Calculated properties

At the r²SCAN level, an O atom (bonded to 1 Ga and 3 Zn; 2.99 Å from the defect) at an O vacancy holding one H (charge -1; as H on metal; the missing O was bonded to 2 In and 1 Zn; nearest metals In at 1.8 Å, In at 1.8 Å, Zn at 2.0 Å, Ga at 3.0 Å and Ga at 3.4 Å) in melt-quenched amorphous InGaZnO₄ (quench rate 3 K/ps) (remark: such values missed their lab check; a learned potential made the glass; metals trap two of the electrons, and in HSE06 such forms are almost never as stable as charge +1) shows a ¹⁷O QCC (C_Q) of 3.15 MHz and a η (EFG) of 0.40.